DFT results

PET-OMat-S (machine-learned potential) gives Sn-site Sc (ScSn) in NiAs-type CuSn (sublattice concentration 1/16) a substitutional energy of -0.62 eV.